Simulation summary

- amorphous InGaZnO_x (In/Ga/Zn molar ratio 2/1/3), Zn atom (bonded to 4 O; 3.72 Å from the defect) at interstitial H (charge +1; as a hydroxyl; nearest metals Zn at 2.4 Å, Zn at 2.4 Å, In at 2.7 Å, In at 2.8 Å and In at 2.8 Å): r²SCAN (remark: not checked against measurements; a learned potential made the glass; without the cell's charged background, about 0.2 eV higher per unit of positive charge; with the core hole its sign may differ) initial-state Zn 1s binding-energy shift (relative to its element's mean in the defect-free film) 0.22 eV, initial-state Zn 1s binding-energy shift (relative to the same atom without the defect) 0.10 eV
- clean m-HfO₂(001), C atom (bonded to 3 H and C) of intact adsorbed acetic acid, adsorbed at an areal density of 0.95/nm²: r2SCAN ΔSCF on r2SCAN+rVV10 geometries (remark: its lab check passed, but had no case like this; the surface is metastable, as it has a lower form; at best metastable, as a reacted form is lower; a bond of the surface opens) core-level C 1s binding energy (from the vacuum level of the adsorbate-free surface, calibrated to one measured line) 290.47 eV